## hexagonal Ge [P6_3/mmc], hexagonal-diamond structure, in tension along [10-10], other stresses relaxed
PBEsol results
true tensile stress σ at ε = 22.5%: 11.3 GPa

## W [Im-3m], ordered substitutional alloy with Y occupying 1/16 of the W sites, charge-neutral W15Y cell with Pm-3m symmetry, uniaxial tensile loading along [100], all other stress components relaxed to zero
RPBE results
true tensile stress σ at ε = 1%: 3.31 GPa
true tensile stress σ at ε = 2.5%: 7.96 GPa
true tensile stress σ at ε = 5%: 14.6 GPa
true tensile stress σ at ε = 7.5%: 19.3 GPa
true tensile stress σ at ε = 10%: 22.3 GPa
true tensile stress σ at ε = 12.5%: 23.8 GPa

## AlN [P6_3mc], ordered substitutional alloy with Be occupying 1/8 of the Al sites, wurtzite, charge-neutral Al7BeN8 supercell, space group P3m1, uniaxial tension along [0001], other stress components relaxed
RPBE results
remark: the cell distorts with no load, and only one orientation of that was followed
true tensile stress σ at ε = 5%: 10.8 GPa
true tensile stress σ at ε = 7.5%: 16.3 GPa
true tensile stress σ at ε = 10%: 21.5 GPa
true tensile stress σ at ε = 12.5%: 25.7 GPa

## tetragonal SnO [P4/nmm], litharge structure, in tension along [001], other stresses relaxed
rev-vdW-DF2 results
true tensile stress σ at ε = 10%: 1.55 GPa
true tensile stress σ at ε = 12.5%: 1.66 GPa
true tensile stress σ at ε = 15%: 1.67 GPa
true tensile stress σ at ε = 17.5%: 1.66 GPa
true tensile stress σ at ε = 20%: 1.63 GPa

## cubic ScN [Fm-3m], tensile loading in the [100] direction, uniaxial stress state
RPBE results
remark: past the first instability in r2SCAN
true tensile stress σ at ε = 20%: 19.3 GPa
true tensile stress σ at ε = 22.5%: 19.0 GPa
true tensile stress σ at ε = 25%: 18.5 GPa

## orthorhombic TiSi2 [Fddd], C54 structure, b < a < c, uniaxial strain perpendicular to (010), in-plane lattice parameters fixed
RPBE results
true tensile stress σ at ε = 1.2%: 3.47 GPa
true tensile stress σ at ε = 3%: 8.09 GPa
true tensile stress σ at ε = 6%: 14.4 GPa
true tensile stress σ at ε = 9%: 19.2 GPa
true tensile stress σ at ε = 12%: 22.8 GPa
true tensile stress σ at ε = 15%: 25.1 GPa

## CdSe [P63mc], wurtzite structure, in tension along [0001], other stresses relaxed
PBEsol results
true tensile stress σ at ε = 15%: 8.61 GPa
true tensile stress σ at ε = 16.8%: 8.92 GPa
true tensile stress σ at ε = 17.5%: 8.89 GPa
true tensile stress σ at ε = 18.1%: 8.83 GPa
true tensile stress σ at ε = 18.8%: 8.62 GPa
true tensile stress σ at ε = 20%: 7.81 GPa

## cubic ZrBaO3 [Pm-3m], cubic perovskite, uniaxial tensile stress along [111], all other stress components zero
RPBE results
remark: past the first instability in r2SCAN
true tensile stress σ at ε = 22.5%: 33.1 GPa
true tensile stress σ at ε = 25%: 35.5 GPa
true tensile stress σ at ε = 27.5%: 37.6 GPa
true tensile stress σ at ε = 30%: 39.6 GPa
true tensile stress σ at ε = 32.5%: 41.3 GPa
true tensile stress σ at ε = 35%: 42.8 GPa